ferroelectric lithium metatantalate, Br at the O position (Br_{O}) by r2SCAN with HSE06 band edges (remark: such peaks were too low in GaN; this method missed its lab check on levels) → emission peak if radiative (electron capture at charge +3) 1.49 eV